PBEsol run on Ti2RuAl (space group Pmma), (100) surface finished: work function = 4.28 eV